{"compound": "calcium silver germanide CaAgGe", "space_group": "P-62m", "system": "In(Ag) center, 16.7% In-doped", "method": "DFT (PBEsol)", "density of states within about 0.4 eV of the Fermi level [states/eV per atom]": 0.437}
{"compound": "hafnium zirconium molybdenum silicide HfZrMo2Si2", "space_group": "Pmc2_1", "system": "O(i)⁰ center, 24-atom simulation cell", "method": "DFT (PBEsol)", "density of states within about 0.4 eV of the Fermi level [states/eV per atom]": 0.453}
{"compound": "CaCu5-type YNi5", "system": "Fe(Ni) center (6-fold site), 3.33% Fe-doped", "method": "DFT (PBEsol)", "density of states within about 0.4 eV of the Fermi level [states/eV per atom]": 1.094, "spin polarisation near the Fermi level [%]": -28.35, "net spin moment of the cell [μB]": 10.24, "largest spin moment on one atom [μB]": 2.614}
{"compound": "magnesium copper antimonide MgCuSb", "space_group": "I-4m2", "system": "V(Cu)⁰ center, 24-atom simulation cell, -1.5% equibiaxial strain parallel to (001)", "method": "DFT (PBEsol)", "density of states within about 0.4 eV of the Fermi level [states/eV per atom]": 0.166}
{"compound": "TiMoN2", "space_group": "Pmm2", "system": "neutral Ti vacancy, 32-atom cell", "method": "DFT-LDA", "density of states within about 0.4 eV of the Fermi level [states/eV per atom]": 0.274}
{"compound": "intermetallic Be5Hf", "space_group": "P6/mmm", "method": "DFT (PBEsol)", "density of states within about 0.4 eV of the Fermi level [states/eV per atom]": 0.232}
{"compound": "Ta2W3Ge2Si8", "space_group": "Fmm2", "method": "r²SCAN+rVV10", "density of states within about 0.4 eV of the Fermi level [states/eV per atom]": 0.236}
{"compound": "zirconium tantalum carbide ZrTaC2", "space_group": "R-3m", "method": "DFT-LDA", "density of states within about 0.4 eV of the Fermi level [states/eV per atom]": 0.285}
{"compound": "rock-salt hafnium monocarbide", "space_group": "Fm-3m", "system": "V(Hf)⁰ center, 32-atom simulation cell", "method": "DFT (PBEsol)", "density of states within about 0.4 eV of the Fermi level [states/eV per atom]": 0.248}
{"compound": "LaRu3SiGe", "space_group": "P6_3/mmc", "method": "r2SCAN meta-GGA", "density of states within about 0.4 eV of the Fermi level [states/eV per atom]": 0.815}
{"compound": "cobalt nickel silicide Co3NiSi4", "space_group": "R3", "method": "DFT (PBE)", "density of states within about 0.4 eV of the Fermi level [states/eV per atom]": 0.353}
{"compound": "intermetallic PtGa2", "space_group": "I4/mmm", "system": "Pb(Ga) center, -0.8% (001) epitaxial strain, dopant fraction 1/16", "method": "DFT (PBE)", "density of states within about 0.4 eV of the Fermi level [states/eV per atom]": 0.401}
{"compound": "intermetallic PtIn2Zn", "space_group": "P4/mmm", "method": "DFT (PBE)", "density of states within about 0.4 eV of the Fermi level [states/eV per atom]": 0.315}
{"compound": "rutile vanadium dioxide", "space_group": "P4_2/mnm", "system": "Ge(V) center, 1 out of 8", "method": "DFT (PBEsol)", "density of states within about 0.4 eV of the Fermi level [states/eV per atom]": 0.485, "spin polarisation near the Fermi level [%]": 73.58, "net spin moment of the cell [μB]": 6.971, "largest spin moment on one atom [μB]": 0.905}
{"compound": "intermetallic CoAl7", "space_group": "P-6m2", "system": "Cu(Co) center, 1 out of 4", "method": "DFT (PBEsol)", "density of states within about 0.4 eV of the Fermi level [states/eV per atom]": 0.449, "net spin moment of the cell [μB]": 0.003, "largest spin moment on one atom [μB]": 0.001}
{"compound": "TaMoS3Te", "space_group": "P3m1", "method": "r²SCAN+rVV10", "remark": "doubtful", "density of states within about 0.4 eV of the Fermi level [states/eV per atom]": 0.365}